Computed values

Formula; Space group; System; Theory; Remark; Electron effective mass [m₀]
Ta2SrAs2O11; Cm, no. 8; -; r2SCAN; -; 0.87
MgMnH6; P312; -; HSE06; not the ground state; 0.48
Ge2H6O2Se; Cmcm, no. 63; on the lattice of Ge2H6O2S; HSE06+D3; doubtful; 0.83
Ge4H11NO2Te; Pmn2_1, no. 31; -; HSE06+D3(BJ); -; 1.01